Calculations on Al4CeGe2Ir in #123 with PET-OMat-S (machine-learned potential) yield a G_Hill of 48.14 GPa, a Young's modulus (Voigt–Reuss–Hill average) of 123.0 GPa, an elastic modulus C11 of 164.1 GPa, an elastic modulus C12 of 49.57 GPa, an elastic modulus C13 of 67.52 GPa and an elastic modulus C33 of 133.0 GPa.